DFT results

Crystal & Symmetry & System & Functional & Remark & Highest local vibrational mode (LVM) frequency with only this atom allowed to move [cm^-1] & Second-highest vibrational wavenumber from the single-atom partial Hessian (all other atoms frozen) [cm^-1] & Einstein wavenumber along the softest principal axis (all other atoms fixed) [cm^-1] \\
\hline
α-quartz SiO2 & P3221 & Al on Si's site, charge -1, C2 symmetry, atom: the defect's Al, with 4 O as neighbours & r2SCAN & - & 581 & 559 & 546 \\
4H-SiC & - & H-O pair (H$_\text{i}$–O$_\text{i}$), 4H polytype, charge -1, Cs symmetry, atom: the defect's O, with 1 C and 1 Si as neighbours & r2SCAN & the structure may be metastable in r2SCAN & 1031 & 464 & 167 \\
diamond cubic Si & - & N-S pair (NSi–SSi), charge +1, C3v symmetry, atom: the defect's N, with 3 Si as neighbours & r2SCAN & - & 616 & 611 & 350 \\